Calculated properties

Hf4ZrBN4 (I4/m) by SCAN+rVV10 (remark: doubtful: it includes the strain energy of another functional's geometry) -> enthalpy of mixing ΔH_mix from the I4/m end members Hf5BN4 and Zr5BN4 3.402 meV per atom